Task: estimate the r2SCAN+rVV10 result for a surface Cu atom (bonded to 9 Cu, and to Br of the adsorbate; level with the adsorbate-free surface's top heavy atom; one of 3 alike) beside adsorbed atomic Br on clean Cu(111) (at a coverage of 1.14/nm²).
Answer: Cu-Cu bond length (min) 2.47 Å, longest Cu–Cu bond 2.60 Å and distance from surface Cu to the bonded Br atom of the adsorbate 2.50 Å

Q: What does HSE06 on r2SCAN geometries give for a Ga atom (bonded to 4 O; 3.27 Å from the defect) at an O vacancy holding one H (charge +1; as H on metal; the missing O was bonded to 2 Ga and 1 Zn; nearest metals Ga at 1.8 Å, Ga at 2.0 Å, Zn at 2.7 Å, Zn at 2.9 Å and Zn at 3.2 Å) in amorphous InGaZnO$_{4}$ quenched at 3 K/ps (remark: such values missed their lab check; a learned potential made the glass)?
A: The nuclear quadrupole coupling constant C_Q of ⁷¹Ga is 15.3 MHz.

Q: What does PBE0-D3(BJ)//ωB97X-D3(BJ) give for the gas-phase dissociative ionization e⁻ + ZnCl(OPh) → ZnCl + OPh⁺ + 2 e⁻ (remark: not checked against measurements)?
A: The thermochemical threshold E$_{th}$(0 K) is 11.45 eV.

Task: estimate the r²SCAN result for SiGe (space group F-43m) doped with 3.7×10²⁰ cm⁻³ Tl occupying 1.56% of the Ge sublattice (chemically ordered alloy, periodic neutral impurities, r2SCAN lattice of the undoped host, spin-orbit coupling neglected) (remark: the same calculation in HSE06 missed its lab check).
Answer: calculated E$_{g}$(charged) − E$_{g}$(neutral) for the undoped host with as many holes in jellium 0.008 eV, optical effective mass for the same hole doping modelled by a uniform neutralising background instead of dopants 0.299 mₑ and ħω_p (unscreened, undoped host with jellium background, equal hole density) 1.30 eV

Task: estimate the RPBE//rev-vdW-DF2 result for the dissociation of adsorbed (CH$_{3}$)$_{3}$CNH into adsorbed (CH$_{3}$)$_{3}$CN and H on Mo/N-terminated β-Mo$_{2}$N(001) (remark: not checked against measurements).
Answer: surface reaction energy ΔE, each adsorbate in its own cell -0.23 eV

Q: What does r2SCAN+rVV10 give for the reaction Ga-O + H2O → Ga-OH + H-O of one molecule with one Ga-O bond in a-Ga$_{2}$O$_{3}$ (at one 1.79 Å bond picked for a low product, with the attacked Ga bonded to 4 O, and the leaving O to 2 Ga at an angle of 103° to the bond, in the product) (remark: a learned potential made the glass; other bonds change too; the attacked bond doesn't fully break)?
A: The net atomic charge on the attacked Ga (Bader) is 1.99 e, the leaving O Bader charge is -1.27 e, the net Bader charge on the reacting molecule's O is -1.29 e and the transferred-H Bader charge is 0.64 e.

Q: What does HSE06 (partly with r2SCAN force constants) + T-matrix and Boltzmann transport give for Cd$_{\mathrm{Mg}}$ in magnesium oxide (MgO) (uncharged defects, concentration 1×10^20 cm^-3) (remark: the same calculation in r2SCAN missed its lab check)?
A: The avg. phonon-defect scattering rate (ΔM only, f = 2 THz) is 1.9 ns⁻¹, the avg. phonon-defect scattering rate (ΔM only, f = 3 THz) is 23 ns⁻¹, the avg. phonon-defect scattering rate (ΔM only, f = 4 THz) is 300 ns⁻¹, the avg. phonon-defect scattering rate (ΔM only, f = 6 THz) is 75 ns⁻¹, the avg. phonon-defect scattering rate (ΔM only, f = 8 THz) is 29 ns⁻¹ and the avg. phonon-defect scattering rate (ΔM only, f = 12 THz) is 21 ns⁻¹.

Task: estimate the r2SCAN+rVV10 with PBEsol's Born charges and ε∞ result for a rutile cell of 8 TiO$_{2}$ formula units in which 1 Al and 1 Ta occupy Ti sites (most stable structure found, P1 symmetry, monodomain (101) film epitaxially constrained to IrO$_{2}$, axes referred to ideal rutile, evaluated at fixed strain and 0 K) (remark: this method missed its lab check; for one orientation of the dopants; undoped rutile TiO2 comes out much too soft).
Answer: min. principal dielectric constant (static) 74.7, second-largest principal static dielectric constant 86.6 and largest eigenvalue of the static dielectric tensor 152

Q: What does DD-PBE0 on HSE06 geometries give for H$_{\mathrm{i}}$ in 3C-silicon carbide (3C polytype, charge 0, spin 1/2, about Cs symmetry, nucleus: Si with 4 C at 1.87 to 1.90 Å, 2.71 Å from the atom with the most spin, mean of 3 alike) (remark: this charge is never the stable one; the cell is far too small for this state; the isotropic part lacks core polarization)?
A: The ²⁹Si isotropic hf coupling (A$_{xx}$ + A$_{yy}$ + A$_{zz}$)/3 is -6.04 MHz and the axial spin-dipolar term b of the ²⁹Si A-tensor (A∥ = a$_{iso}$ + 2b) is -0.54 MHz.

Task: estimate the r²SCAN result for B interstitial at the (0001) I2 stacking fault in titanium (Ti) in P6$_{3}$/mmc.
Answer: shortest interatomic distance from B at its lowest-energy position in the fault 2.189 Å, d$_{NN}$(B) far from the fault 2.159 Å and defect relaxation volume away from the fault, in the bulk-like region 9.9 Å^3

Q: What does transition-state theory on r2SCAN+rVV10 give for the reaction HfCl4 → HfCl3* + Cl* at a full inhibitor layer of butylphosphonic acid (bound by BuPO3H2 → PC4H10O3* + ½ H2; 5.4 per nm²), less one molecule per cell, on clean W(110) (10 Pa gas pressure, 1.48 nm² cell) (remark: not checked against measurements; from a constrained structure, not a true saddle; the inhibitors move aside, over an unknown barrier; the product can fall back, so it assumes a further step that takes 1 s; the reference layer relaxed to a lower form; the top may be a constrained point on the way into the layer; with estimated vibrations)?
A: The base-10 logarithm of the per-site net rate in s⁻¹ at 150 °C, assuming no competing reactions is -5.4, the base-10 logarithm of the per-site net rate in s⁻¹ at 250 °C, assuming no competing reactions is -6.8 and the base-10 logarithm of the per-site net rate in s⁻¹ at 350 °C, assuming no competing reactions is -7.9.

Q: What does PBE0-D3(BJ)/SMD//B3LYP-D4 give for Ge-Ge bond oxidation by aqueous peracetic acid (Ge cluster model GeH(GeH$_{3}$)F-GeH$_{3}$) (3 additional explicit water molecules, 1 M etchant, single-step oxidation, alternative to the lowest pathway found) (remark: this method missed its lab check; ωB97M-V's barriers for Ge and SiGe are far above those from measured etch rates)?
A: The largest free energy barrier at 25 °C measured from the reactants or any preceding minimum is 108.1 kJ mol⁻¹.